{"compound": "CrSe2", "system": "isolated sheet, two layers, parallel, Se over a deeper Se", "method": "r2SCAN+rVV10", "work function [eV]": 6.06}
{"compound": "SnSTe", "system": "isolated sheet, two layers, parallel, Te over Sn", "method": "r2SCAN+rVV10", "remark": "doubtful", "work function [eV]": 5.77}
{"compound": "TiTe2", "system": "isolated sheet, two layers, parallel, Te over Ti", "method": "DFT (LDA)", "work function [eV]": 5.05}
{"compound": "HfSTe", "system": "isolated sheet, two layers, parallel, S over Hf", "method": "DFT (LDA)", "work function [eV]": 5.51}
{"compound": "TaS2", "system": "isolated sheet", "method": "DFT-r2SCAN", "work function [eV]": 6.05}
{"compound": "CoCl2", "system": "isolated sheet, two layers, parallel, Cl over Co", "method": "DFT (LDA)", "work function [eV]": 6.23}
{"compound": "C", "system": "sheet, two layers, parallel, C over a hollow", "method": "DFT-PBEsol", "remark": "doubtful", "work function [eV]": 4.36}
{"compound": "FeBr2", "system": "isolated sheet, two layers, parallel, Br over Br", "method": "DFT (LDA)", "work function [eV]": 5.38}
{"compound": "GeBi2SeTe3", "system": "isolated sheet, two layers, parallel, Se over Te", "method": "HSE03", "remark": "doubtful: the step to a band edge, which was taken from another method's bands, may not hold here", "work function [eV]": 4.07}
{"compound": "Cd2PCl", "system": "isolated sheet, two layers, turned 180°, Cd over Cl", "method": "DFT (LDA)", "work function [eV]": 4.89}
{"compound": "Cd2AsBr", "system": "sheet", "method": "DFT (LDA)", "remark": "doubtful", "work function [eV]": 4.82}
{"compound": "BeSiCS", "system": "isolated sheet, two layers, parallel, S over S", "method": "PBE+D3(BJ)", "remark": "doubtful", "work function [eV]": 4.89}